{"formula": "TiF₄ + In(CH₃)₃ → Ti(CH₃)F₃ + In(CH₃)₂F ligand-exchange transition state in the gas phase", "case": "singlet path", "xc": "ωB97X-D3(BJ)", "forming In–F bond length [angstrom]": 2.18, "Mayer bond order (MBO) of the In–F bond being formed": 0.25}
{"formula": "pre-reaction complex for the gas-phase abstraction reaction InF₃ + GeH₃ → InF₂ + GeH₃F", "case": "doublet", "xc": "ωB97X-D3(BJ)", "In–F separation for the bond that undergoes scission in the reaction [angstrom]": 1.95, "Mayer bond index of the In-F bond that the reaction cleaves": 0.83, "Ge-F internuclear distance for the bond formed in going from reactants to products [angstrom]": 3.56, "MBO(Ge–F) for the bond formed during the reaction": 0.03}